Computed values

r2SCAN predicts that near-interface oxygen vacancy in a-HfO2/a-InGaZn4O7 (2.0 Å into the amorphous InGaZn4O7 from interface 2, total charge +2, reaction: H in the O vacancy + H on a nearby anion → the vacancy + H2) (remark: one path at one site in one model; the H2 is bound to the site; not checked against measurements) has a forward barrier of 1.69 eV, a reverse barrier of 0.72 eV and a reaction energy (final less initial state) of 0.97 eV. r2SCAN predicts that the N vacancy at the I1 stacking fault on (0001) in GaN (P63mc) (charge +1) (remark: not checked against measurements) has a segregation energy (on the site nearest the fault plane, negative if bound, from the side of the polar fault on which the guest's energy is lower) of 0.035 eV and a segregation energy (on the lowest site near the fault, negative if bound, from the side of the polar fault on which the guest's energy is lower) of -0.001 eV. r2SCAN gives a Ga atom (bonded to 5 O; 2.76 Å from the defect) at interstitial H (charge -1; as a hydroxyl; nearest metals Ga at 2.5 Å, In at 2.5 Å, Ga at 2.5 Å, Ga at 2.8 Å and In at 2.9 Å) in amorphous In-Ga oxide (In:Ga = 1:5) (remark: such values missed their lab check; a learned potential made the glass; metals trap two of the electrons, and in HSE06 such forms are almost never as stable as charge +1) a quadrupole coupling C_Q of ⁷¹Ga of 21.9 MHz and a field-gradient asymmetry η of 0.76. r2SCAN+rVV10//rev-vdW-DF2 gives the reaction TaCp(CO)* → Ta(CO)* + (Cp)* on N-terminated ε-TaN(10-11) (remark: the same calculation in rev-vdW-DF2 missed its lab check; no saddle, and the path may rise further) an energy of the proposed path's top above the adsorbed reactant of 1.59 eV. r2SCAN predicts that the 11 O atoms (those within 4 Å of the defect) at an O vacancy (charge 0; the missing O was bonded to 2 In, 1 Ga and 1 Zn; nearest metals Ga at 1.4 Å, Zn at 1.6 Å, In at 2.5 Å, In at 2.9 Å and Ga at 3.1 Å) in amorphous InGaZnO4 with a low mass density of 5.53 g cm⁻³ (remark: not checked against measurements; a learned potential made the glass) has a mean initial-state O 1s binding-energy shift (relative to the same atoms without the defect) of -0.07 eV. rev-vdW-DF2 predicts that Si-terminated PtSi(011) slab (axes b < a < c) carrying adsorbed Pt(CH3) (remark: this method missed its lab check) has a formation energy (against Pt(s), CH4(g) and H2(g)) of 0.47 eV. RPBE on rescaled r2SCAN geometries predicts that a free-standing 1.24 nm thick (111) film of TiSi2 (Fddd) (with a the shortest axis and c the longest, 20 atomic layers, both faces Si-terminated and cut 0.28 Å above the next Si layer) (remark: not checked against measurements; partly reconstructed from the ideal cut) has an excess energy over the bulk crystal (0 K, surplus atoms referred to diamond Si) of 0.244 eV/atom and an excess energy per nominal surface area (0 K, surplus atoms referred to diamond Si) of 1.70 J/m². LAK on r2SCAN geometries predicts that a Zn atom (neighbours O at 1.88, 1.91, 2.04 and 2.12 Å; nearest metal Zn at 2.80 Å; 2.62 Å from the defect) at an O vacancy (charge +1; the missing O was bonded to 1 Ga and 2 Zn; nearest metals Ga at 1.6 Å, Zn at 1.7 Å, Zn at 2.6 Å, Ga at 3.0 Å and Zn at 3.7 Å) in amorphous indium gallium zinc oxide with an atomic ratio of In:Ga:Zn = 1:3:6 (remark: not checked against measurements; a learned potential made the glass; the isotropic part lacks core polarization; this form is never the stable one in HSE06) has an isotropic ⁶⁷Zn hyperfine coupling of -6.5 MHz, a principal ⁶⁷Zn hyperfine value (smallest in size) of -6.3 MHz, a principal ⁶⁷Zn hyperfine value (middle in size) of -6.5 MHz and a principal ⁶⁷Zn hyperfine value (largest in size) of -6.8 MHz. rev-vdW-DF2 on r2SCAN+rVV10 geometries predicts that one He atom in carbon-bridged OSG (SiCOH) with bridging CH2:O = 1:3 (model Si32C16O48H32) (remark: not checked against measurements; the glass is a bond-switching model) has a barrier to permeation (highest point of the easiest path through the glass, relative to the free gas, median over 5 cells) of 0.23 eV and a barrier to diffusion (highest point of the easiest path through the glass, relative to the lowest site, median over 5 cells) of 0.27 eV. harmonic transition-state theory on r2SCAN+rVV10//rev-vdW-DF2 gives H atom transfer from adsorbed SiH3 to the Si-terminated NiSi2(111) surface, leaving SiH2* (remark: the same calculation in rev-vdW-DF2 missed its lab check on barriers) a log10 of the forward rate constant in s⁻¹ (200 °C) of 3.8, a log10 of the forward rate constant in s⁻¹ (300 °C) of 5.2, a log10 of the forward rate constant in s⁻¹ (400 °C) of 6.3 and a log10 of the backward rate constant in s⁻¹ (300 °C, per site at unit coverages) of 5.6. RPBE on r2SCAN geometries predicts that Hf substituting for Nb at the unstable stacking fault for 1/2[1-11] slip on (110) in niobium (Im-3m) (remark: not checked against measurements) has a segregation energy (on the site nearest the fault plane, negative if bound) of -0.183 eV. HSE06 predicts that the fluorine-oxygen pair (F_i–O_i) in diamond cubic silicon (lowest-energy configuration for each charge state) has a lowest principal value of the elastic dipole (positive if it expands the crystal) (charge -1, Fermi level at the valence band top) of 2.7 eV, a middle principal value of the elastic dipole (positive if it expands the crystal) (charge -1, Fermi level at the valence band top) of 5.1 eV and a highest principal value of the elastic dipole (positive if it expands the crystal) (charge -1, Fermi level at the valence band top) of 18.3 eV. rev-vdW-DF2//r2SCAN+rVV10 gives the reaction C2H5O* → C2H4 + O* + H* at a full inhibitor layer of ethanol (bound by EtOH + OH* → C2H5O* + H2O; 4.5 per nm²) on m-ZrO2(-111) hydroxylated with 4.5 bridging OH nm⁻² (surface cell area 1.33 nm²) (remark: r2SCAN+rVV10 missed its lab check on layers' densities and losses) an activation barrier of 1.68 eV, a reaction energy (to the adsorbed products) of 0.95 eV, a reaction energy (to the separated products) of 1.24 eV and a desorption energy of the gaseous product of 0.29 eV. HSE06 on r2SCAN+rVV10 geometries predicts that monoclinic (P21/c) HfO2 with La on 3.12% of the cation sites and Ta on 3.12% of the cation sites (stress-free, one quasi-random Hf30LaTaO64 cell) (remark: not checked against measurements) has a highest filled level relative to the polar Pca21 phase's (aligned at the anions) of -0.01 eV and a lowest empty level relative to the polar Pca21 phase's (aligned at the anions) of -0.06 eV. r2SCAN+rVV10 gives anatase TiO2 co-doped with 1 Be and 1 W on Ti sites per 8 formula units (lowest-energy configuration found, zero stress, space group P1) (remark: not checked against measurements) a mean bond length of Ti of 1.940 Å, a shortest bond of Ti of 1.795 Å, an effective coordination number of Ti of 5.8, a largest displacement of Ti from its ideal site of 0.12 Å, a mean bond length of Be of 1.574 Å and a shortest bond of Be of 1.551 Å. RPBE on PBEsol geometries gives Cu-site Ar impurity at the 60° dislocation (b = 1/2⟨110⟩) in copper (Fm-3m) (b = 1/2⟨110⟩, line direction ⟨110⟩, slip plane (111), defect spacing of 7.6 Å along the line) (remark: the same calculation in r2SCAN missed its lab check) a binding energy to the dislocation (positive if they attract) of 0.75 eV. HSE06 gives sodium substituting for gallium (NaGa) in 3C-gallium phosphide (defect charge of -2) (remark: its small supercell probably lowers the symmetry) a distance from Na to P (the 4 nearest P) of 2.54 Å and a stretching force constant between Na and P (the 4 nearest P) of 4.7 eV/Å². r2SCAN+rVV10 gives the etch step (*O)2SiF2 + HF(g) → (*O)SiF3 + *OH (HF breaking the Si-O back bond, with a neighbouring group of the surface as the proton's relay; once the site has reacted with 1 HF) on amorphous SiO2 with 4.1 OH per nm² (at a site where one Si atom starts bonded to F at 1.57, F at 1.57, O at 1.61, O at 1.61 Å, 1.45 nm² cell) (remark: one patch of a glass that a learned potential made; one site of one small amorphous model; the surface is metastable, as it has a lower form) a Si-F distance at the transition state (a bond that the reaction forms) of 1.70 Å, a O-H distance at the transition state (a bond that the reaction forms, shorter of two) of 0.97 Å, a O-H distance at the transition state (a bond that the reaction forms, longer of two) of 1.94 Å, a F-H distance at the transition state (a bond that the reaction breaks) of 2.15 Å, a O-H distance at the transition state (a bond that the reaction breaks) of 2.14 Å and a Si-O distance at the transition state (a bond that the reaction breaks) of 1.71 Å. B3LYP-D4/C-PCM predicts that the aqueous cleavage of the Si-O bond of SiF3-OSi(CH3)3 (a cluster model of a silylated oxide or low-k film) by H3PO4 (3 additional explicit H₂O, etchant at 1 mol L⁻¹, associative reaction path) (remark: this method missed its lab check) has a Gibbs energy rise at 25 °C (between the two points that set ωB97M-V's barrier) of 54.7 kJ/mol. harmonic transition-state theory on rev-vdW-DF2 predicts that the reaction between AlCl3 and Ni(tmeda)Cl2 giving AlCl4 and Ni(tmeda)Cl on the Al/Ni-terminated (110) facet of NiAl (all species adsorbed) (tmeda: tetramethylethylenediamine) (remark: this method missed its lab check on barriers; the path may rise further; only an estimate, as no saddle converged; further bonds break past the saddle) has a log10 of the backward rate constant in s⁻¹ (300 °C, per site at unit coverages) of 4.2. transition-state theory on optB88-vdW//r2SCAN+rVV10 gives the reaction Ru(EtCp)2 → C14H17Ru* + H* (by C-H scission; Ru(EtCp)2 = bis(ethylcyclopentadienyl)ruthenium) at a full inhibitor layer of acetic acid (bound by AcOH → C2H3O2* + ½ H2; 7.4 per nm²), less one molecule per cell, on bare W(110) surface (10 Pa gas pressure, 1.48 nm² cell) (remark: not checked against measurements; assumes that the H is carried off; with estimated vibrations) a log10 of the net rate per site in s⁻¹, ignoring competing reactions (150 °C) of -14.9, a log10 of the net rate per site in s⁻¹, ignoring competing reactions (250 °C) of -12.4 and a log10 of the net rate per site in s⁻¹, ignoring competing reactions (350 °C) of -10.7. ωB97M-V//r2SCAN+rVV10 with a CCSD(T) cluster correction predicts that the reaction N-SiH3* + H → N-SiH2* + H2 (hydrogen abstraction by a radical; following N-H* + SiH3(NiPr2) → N-SiH3* + HNiPr2; the grafted Si is bonded to one NH of the surface) on β-Si3N4 (0001) surface with NH2 and NH densities of 6.0 and 6.0 nm⁻², respectively (1.50 nm² supercell) (remark: not checked against measurements; no saddle was found) has an overall barrier (largest rise from any state to a later one, desorption included) of 0.06 eV. ωB97M-V//ωB97X-D3(BJ) predicts that the gas-phase dissociation SnCp(OH)⁻ (rearranged) → SnCp⁻ (rearranged) + OH (remark: not checked against measurements) has a dissociation energy at 0 K of 3.75 eV. LAK on r2SCAN geometries predicts that an O atom (bonded to 1 Ga and 2 Zn; 2.85 Å from the defect) at an O vacancy holding one H (charge +1; as H on metal; the missing O was bonded to 3 Ga; nearest metals Ga at 1.8 Å, Ga at 2.0 Å, Ga at 2.0 Å, Zn at 3.2 Å and Ga at 3.4 Å) in Ga-Zn-O in the amorphous phase (Ga:Zn at. ratio 5:1) (remark: such values missed their lab check; a learned potential made the glass; includes a lasting rearrangement of the glass) has a quadrupole coupling C_Q of ¹⁷O of 4.94 MHz. r2SCAN gives the hcp Ru(0001)/12.3 H atoms per nm²/hcp Ru(0001) junction (bottom layer named first, in-plane close-packed directions parallel) (remark: this method missed its lab check; an idealized interface) a work of separation (at the weakest cut) of 3.77 J/m². r2SCAN+rVV10 gives I substituting for Se in free-standing monolayer 2H-MoSe2 (remark: a further charge may be stable) a most stable charge with Fermi level in mid gap of 1 e. rev-vdW-DF2 predicts that the reaction cyclo[CCCHCHCH]* → CHCHCHCC* on Ni/Si-terminated NiSi(111) precovered with 13.0 Si per nm² (1.16 nm² cell) (remark: not checked against measurements) has a reaction energy (each species adsorbed separately) of 1.07 eV. scalar-relativistic PBE0 predicts that a two-atom system of uncharged Sn and Ba in free space (lowest-energy spin-unrestricted solution found) (remark: unlike r2SCAN's) has a net number of unpaired spins (0.6 Å apart) of 4. PBEsol with a finer k-mesh on r2SCAN+rVV10 geometries predicts that the short-circuited TiN(111)/Pca2_1-Hf0.5Zr0.5O2(001)/TiN(111) heterostructure with each electrode terminated by its Ti plane (8 cation planes thick, ordered alloy, rock-salt TiN strained to fit the film, abrupt single-domain model, polarization counted from cubic fluorite, with 1 O removed for each outermost cation at its top interface, polarized toward the top interface) (remark: not checked against measurements; an energy is sensitive to spin; the reference film became distorted at an interface; includes any change in the interface's reconstruction) has an energy change from the stoichiometric interface (relative to O2 at 0 K, uncorrected) of 5.38 eV per O removed. scalar-relativistic r2SCAN predicts that a two-atom system of uncharged Ti and Hf in free space (lowest-energy spin-unrestricted solution found) has a net number of unpaired spins (1.8 Å apart) of 2 and a net number of unpaired spins (2 Å apart) of 2. ωB97M-V/SMD//B3LYP-D4 predicts that the wet-etch step in which aqueous F⁻ breaks the Ge-Si bond of the SiGe cluster model GeH(SiH3)2-SiH3 (3 additional explicit waters, etchant concentration 1 mol/L, direct mechanism with no adduct formation, alternative to the lowest-energy path located) (remark: this method missed its lab check; rough, as a constrained structure stands in for a saddle; ωB97M-V's barriers for Ge and SiGe are far above those from measured etch rates) has a Gibbs energy barrier at 25 °C (largest rise from the reactants or any minimum reached first) of 182.1 kJ/mol. ωB97M-V//PBE0-D3(BJ) predicts that the gas-phase reaction Ga(NEtMe)3 + H2O → Ga(NEtMe)2(OH) + HNEtMe (remark: not checked against measurements) has a reaction enthalpy at 298 K of -27.4 kJ/mol, a Gibbs energy of reaction at 298 K and 1 bar of -40 kJ/mol, a Gibbs energy of reaction at 500 K and 1 bar of -50 kJ/mol and a Gibbs energy of reaction at 700 K and 1 bar of -59 kJ/mol.